First-principles data

| Formula | Space group | Functional | Average volume per atom [Å^3/atom] |
|---|---|---|---|
| Ru2HfSb | P4/mmm, tetragonal | r2SCAN | 17 |
| KOsP | P4/nmm | r2SCAN+rVV10 | 27 |
| Sc6HfZr2 | C2/m, monoclinic | r2SCAN | 24 |
| Zr3IrPd2 | Cmmm, orthorhombic | r2SCAN | 18 |
| VNi5Zn4 | P4/mmm | r2SCAN | 12 |
| Na2LiAsSe4 | I-4, tetragonal | r2SCAN+rVV10 | 25 |
| Sc4AuC2Sb | P-6m2, hexagonal | r2SCAN | 17 |
| huntite-type LuAl3(BO3)4 | - | r2SCAN | 9 |